At the LDA level, trigonal W$_2$Mo$_2$Se$_7$Te in P3m1, No. 156 shows a CBM effective mass of 0.52 m_e.
According to PBEsol, monoclinic Pb$_3$ZrTi$_2$O$_9$ in Pm, No. 6 (uniaxial [010] strain of -1%) (remark: doubtful) has a CBM effective mass of 1.02 m_e.
According to LDA, monoclinic In$_2$B$_3$N$_5$ in C2, No. 5 (remark: doubtful: it relaxed to a cell whose proportions differ from the given one's by over 8%) has a CBM effective mass of 0.54 m_e.
At the PBEsol level, Al2InGaN4 in P4/mmm (external pressure of 4 GPa) shows a CBM effective mass of 0.27 m_e.
At the PBEsol level, rhombohedral MgZnGe$_2$O$_6$ in R3, No. 146 shows a CBM effective mass of 0.28 m_e.
According to GFN1-xTB (tight binding), a sheet of WMoSe4 (+2% biaxial strain in its plane) has a CBM effective mass of 0.52 m_e.
According to r²SCAN, HfGe2TiO8 in C2/m (-1% biaxial strain in the (010) plane) has a CBM effective mass of 0.55 m_e.
According to r²SCAN, monoclinic Sc$_3$Y$_3$AlN$_7$ in Cm, No. 8 has a CBM effective mass of 0.26 m_e.
According to r²SCAN, NiWO4 in P2/c (+1.5% biaxial strain in the (001) plane, other dimensions held) has a CBM effective mass of 1.09 m_e.
At the SCAN level, Al2ScInN4 in P2/m (+0.8% uniaxial strain along [001]) (remark: doubtful) shows a CBM effective mass of 0.58 m_e.
At the LDA level, orthorhombic Hf$_2$ZrMoO$_8$ in Amm2, No. 38 (remark: doubtful: the gap is so narrow that the bands may be inverted) shows a CBM effective mass of 1.08 m_e.
According to vdW-DF2, orthorhombic Ba$_3$Ti$_2$SnO$_9$ in Pmm2, No. 25 has a CBM effective mass of 0.64 m_e.